{"formula": "Cu6AlGe", "sg": "Pmm2", "xc": "r2SCAN meta-GGA", "shear modulus μ [GPa]": 59, "Young's modulus [GPa]": 155}
{"formula": "Mg3Cd2In6", "sg": "#2", "xc": "r2SCAN+rVV10", "shear modulus μ [GPa]": 6, "Young's modulus [GPa]": 18}
{"formula": "Zr2BS", "sg": "#194", "xc": "r2SCAN meta-GGA", "shear modulus μ [GPa]": 108, "Young's modulus [GPa]": 260}
{"formula": "CaRhAs2", "sg": "Pnma", "xc": "r2SCAN meta-GGA", "shear modulus μ [GPa]": 43, "Young's modulus [GPa]": 107}
{"formula": "Ti6Ge5", "sg": "#72", "xc": "r2SCAN meta-GGA", "shear modulus μ [GPa]": 93, "Young's modulus [GPa]": 227}
{"formula": "BiGa2Se4", "sg": "#126", "xc": "r2SCAN+rVV10", "shear modulus μ [GPa]": 21, "Young's modulus [GPa]": 49}
{"formula": "Y4ZnTe3", "sg": "#65", "xc": "r2SCAN+rVV10", "shear modulus μ [GPa]": 34, "Young's modulus [GPa]": 86}
{"formula": "Ba5CaIr4O18", "sg": "#1", "xc": "r2SCAN meta-GGA", "shear modulus μ [GPa]": 25, "Young's modulus [GPa]": 65}